Computed values

According to SCAN, γ′-Fe4C (nonmagnetic calculation) (remark: doubtful: it includes the strain energy of another functional's geometry) has an energy relative to the ferromagnetic start of 791.7 meV per Fe atom. According to PW91, antiperovskite Fe4N (nonmagnetic calculation) (remark: doubtful: it includes the strain energy of another functional's geometry) has an energy relative to the ferromagnetic start of 305.9 meV per Fe atom. At the LDA level, MgZn2-type ScFe2 (nonmagnetic calculation) (remark: doubtful: it includes the strain energy of another functional's geometry) shows an energy relative to the ferromagnetic start of 42.39 meV per Fe atom. According to LAK, Zr4Fe6AlSb (#164) (nonmagnetic calculation) (remark: doubtful: it includes the strain energy of another functional's geometry) has an energy relative to the ferromagnetic start of 965.6 meV per Fe atom. At the vdW-DF-cx level, NaLiFe2F6 (#38) (nonmagnetic calculation) shows an energy relative to the ferromagnetic start of 1367 meV per Fe atom. According to PBE, SnFe3Ge2 (P-6m2) (spins alternating (0001) planes) (remark: doubtful: it includes the strain energy of another functional's geometry) has an energy relative to the ferromagnetic start of -10.49 meV per Fe atom. At the r2SCAN level, FeNbAs2Cl2 (P-6m2) (spins alternating (0001) planes) (remark: doubtful: it includes the strain energy of another functional's geometry) shows an energy relative to the ferromagnetic start of -9.90 meV per Fe atom. At the PBEsol level, Fe6GaAs (#187) (nonmagnetic calculation) (remark: doubtful: it includes the strain energy of another functional's geometry) shows an energy relative to the ferromagnetic start of 227.3 meV per Fe atom.